Computed values

r²SCAN predicts that rhenium cobalt silicide (Re6Co6Si) (R-3m) has a maximum local moment m_max of 1.20 Bohr magnetons, a μ_0M_s of 0.00 T, a magnitude of the spin polarization at the Fermi level of 0.0 % and an energy gain of the FM state over the most stable alternative spin configuration of -25 meV per magnetic atom.
r2SCAN+U gives nickel manganese oxide (Ni2Mn3O8) (C2/m) a maximum local moment m_max of 2.62 Bohr magnetons and an energy gain of the FM state over the most stable alternative spin configuration of -48 meV per magnetic atom.
r²SCAN gives potassium copper oxide (K2CuO3) (Immm) (remark: the magnetic order is undecided) a maximum local moment m_max of 0.38 Bohr magnetons, a μ_0M_s of 0.12 T and an energy gain of the FM state over the most stable alternative spin configuration of 0.0 meV per magnetic atom.
r2SCAN+U+rVV10 gives Cs2CoVCl6 (Pmma) a maximum local moment m_max of 2.67 Bohr magnetons, a μ_0M_s of 0.00 T and an energy gain of the FM state over the most stable alternative spin configuration of -68 meV per magnetic atom.
GGA-PBE predicts that lithium manganese oxide (Li2MnO2) (Immm) has a maximum local moment m_max of 2.48 Bohr magnetons, a μ_0M_s of 0.00 T and an energy gain of the FM state over the most stable alternative spin configuration of -73.4 meV per magnetic atom.
r2SCAN+U gives mercury aluminum chromium chloride (HgAl2CrCl8) (P-4) a maximum local moment m_max of 3.38 Bohr magnetons, a μ_0M_s of 0.00 T and an energy gain of the FM state over the most stable alternative spin configuration of -66 meV per magnetic atom.
r2SCAN+U+rVV10 gives V2O2(OH)3 (Cm) a maximum local moment m_max of 1.43 Bohr magnetons, a μ_0M_s of 0.41 T and an energy gain of the FM state over the most stable alternative spin configuration of 1 meV per magnetic atom.
GGA-PBEsol gives NaMn2CrO6 (C2/c) (remark: the magnetic order is undecided) a maximum local moment m_max of 2.27 Bohr magnetons, a μ_0M_s of 0.00 T and an energy gain of the FM state over the most stable alternative spin configuration of -95 meV per magnetic atom.